Computed values

Hf5Fe4Al (space group P4/mmm) | PBEsol | electronic DOS in a window of about ±0.4 eV centered on the Fermi energy: 0.627 states/eV per atom | DOS spin polarization near E_F: 27.11 % | maximum local spin moment: 0.640 μB
D022 TiAl₃ (space group I4/mmm, No. 139), Bi atom occupying an Al lattice site (site 2 of 2), 1-in-27 replacement | r²SCAN | electronic DOS in a window of about ±0.4 eV centered on the Fermi energy: 0.372 states/eV per atom